Computed values

| Compound | System | Method | Remark | ΔE to the separated products [eV] | E_des(product) [eV] | Product desorption energy, starting from its lowest-energy adsorption mode found [eV] |
|---|---|---|---|---|---|---|
| O-covered Ru(0001) (4.0 O atoms per nm² on the terrace) | etch step *RuO + *O → RuO2(g) (the Ru is an adatom, and takes O from the terrace), 1.01 nm² cell | r2SCAN+rVV10 | not checked against measurements; a structure isn't fully relaxed; its electronic state is in doubt; the open-shell product is less sure | 4.70 | 4.55 | 5.30 |